Calculated properties

formula, space group, functional, electronic permittivity, refractive index, birefringence, reflectance below the gap, electronic polarisability [Å³ per formula unit]
tetragonal Ag₂CdGeS₄, "I4̄2m, No. 121", HSE06, 5.87, 2.42, 0.051, 0.173, 27.2